formula & space group & theory & result \\
\hline
Sn$_{2}$SeI$_{2}$ & R$\bar{3}$m & hybrid DFT (HSE06) & calculated band gap E$_{g}$ 1.11 eV \\
SrHg$_{2}$O$_{2}$ (strontium mercury oxide) & C2/m & DFT (r2SCAN) & high-frequency dielectric constant ε$_{∞}$ (r2SCAN) 5.41 \\